Simulation summary

| Formula | Symmetry | Case | Method | Result |
|---|---|---|---|---|
| tetragonal ordered Zn0.5Cd0.5O | P4/mmm | +1.2% biaxial strain in the (100) plane | MACE-MPA-0 (machine-learned potential) | atomic volume 12.2 Å³ per atom |
| tetragonal ordered Ta0.5Nb0.5Co3 | P4/mmm | +0.8% uniaxial strain along [001] | PBE | unit-cell parameter a 3.622 Å; unit-cell parameter c 7.321 Å; density 10.85 g/cm^3; mean nearest-neighbour distance 2.561 Å; distance from niobium to the closest atom in its first coordination shell 2.561 Å; longest center-to-vertex distance in the Nb coordination polyhedron 2.573 Å |